DFT results

Task: estimate the DFT-PBEsol result for cubic ZnHg₃Te₄ (P4̄3m).
Answer: K0 44 GPa

Task: estimate the SevenNet-l3i5 (machine-learned potential) result for orthorhombic Hg₆Se₄TeS (C222).
Answer: K0 42 GPa

Q: What does rev-vdW-DF2 give for Sn (Pm-3m)?
A: The K0 is 42 GPa.
Experimentally, Sn (I41/amd) has a bulk modulus of 52 GPa (polycrystal, annealed, commercial purity).

Q: What does PET-OMat-S (machine-learned potential) give for orthorhombic Cs₄Au₂BiP (Amm2)?
A: The K0 is 13 GPa.

Q: What does DFT-PBEsol give for tetragonal AuIn₃P₂Te₂ (P4̄m2)?
A: The K0 is 57 GPa.

Task: estimate the PET-MAD-S 1.6+D3(BJ) (machine-learned potential) result for rhombohedral CdHg₃S₄ (R3m).
Answer: K0 58 GPa

Task: estimate the DFT-PBEsol result for orthorhombic TaW₅Re (Fmm2).
Answer: K0 313 GPa

Task: estimate the DFT-r2SCAN result for tetragonal HfZrTi₂Cr₂Ru₂ (P4̄m2) (remark: doubtful).
Answer: K0 152 GPa

Task: estimate the DFT (LDA) result for orthorhombic CSe₂ (Cmce) (at 0.5 GPa) (remark: doubtful: it relaxed to a cell whose proportions differ from the given one's by over 8%).
Answer: K0 16 GPa

Task: estimate the DFT-PBEsol result for orthorhombic Ca₂CdTe₃ (Immm) (at the lattice parameters of Ca₂MgTe₃).
Answer: K0 48 GPa

Task: estimate the DFT-r2SCAN result for tetragonal WCo₂Zn (P4/mmm).
Answer: K0 232 GPa

Q: What does SevenNet-0 (machine-learned potential) give for CaF2-type CoSi₂?
A: The K0 is 152 GPa.
In experiments on CoSi2 (Fm-3m), the bulk modulus is 158 GPa (298 K, 660 A film on Si(100), from fitted C11 and C12, Brillouin scattering).